{"formula": "Co2HfIn", "sg": "P4/mmm", "xc": "r²SCAN", "shortest Co–Hf bond length [Å]": 2.68, "shortest Co–In bond length [Å]": 2.78}
{"formula": "orthorhombic Y₂Si", "sg": "Cmcm, no. 63", "xc": "r²SCAN", "shortest Y–Si bond length [Å]": 2.92}
{"formula": "tetragonal Y₂MgPd₄Ga₃", "sg": "P4̄m2, no. 115", "xc": "r²SCAN", "shortest Pd–Ga bond length [Å]": 2.48, "shortest Mg–Pd bond length [Å]": 2.64, "shortest Y–Pd bond length [Å]": 3.10}
{"formula": "monoclinic CuMgV₂O₇", "sg": "P2/c, no. 13", "xc": "r2SCAN+U", "shortest V–O bond length [Å]": 1.65, "shortest Cu–O bond length [Å]": 1.92, "shortest Mg–O bond length [Å]": 2.03}
{"formula": "hexagonal MgAl₂", "sg": "P6₃/mmc, no. 194", "xc": "r²SCAN", "dNN(Al–Al) [Å]": 2.64, "shortest Mg–Al bond length [Å]": 3.14}
{"formula": "rhombohedral Ni₂SnSe₃", "sg": "R3̄m, no. 166", "xc": "r2SCAN+rVV10", "shortest Ni–Se bond length [Å]": 2.36, "shortest Ni–Sn bond length [Å]": 2.70}
{"formula": "rhombohedral EuAg₄Sb₂", "sg": "R3̄m, no. 166", "xc": "r²SCAN", "shortest Ag–Sb bond length [Å]": 2.80, "shortest Eu–Sb bond length [Å]": 3.30}
{"formula": "La2GdMg3Rh2Pt", "sg": "Amm2", "xc": "r²SCAN", "shortest Mg–Pt bond length [Å]": 2.70, "shortest Mg–Rh bond length [Å]": 2.87, "shortest La–Rh bond length [Å]": 3.00, "shortest Gd–Pt bond length [Å]": 3.02}
{"formula": "rhombohedral KLuPo₂", "sg": "R3̄m, no. 166", "xc": "r2SCAN+rVV10", "shortest Lu–Po bond length [Å]": 3.12, "shortest K–Po bond length [Å]": 3.53}
{"formula": "orthorhombic YScSb₂", "sg": "Pmmn, no. 59", "xc": "r2SCAN+rVV10", "shortest Sc–Sb bond length [Å]": 2.93, "shortest Y–Sb bond length [Å]": 3.03}
{"formula": "hexagonal AmTa₄O₁₁", "sg": "P6₃22, no. 182", "xc": "r²SCAN", "shortest Ta–O bond length [Å]": 1.97, "shortest Am–O bond length [Å]": 2.50}
{"formula": "TiCuZn6", "sg": "P4/mmm", "xc": "r²SCAN", "shortest Cu–Zn bond length [Å]": 2.59, "dNN(Zn–Zn) [Å]": 2.59, "shortest Ti–Zn bond length [Å]": 2.70}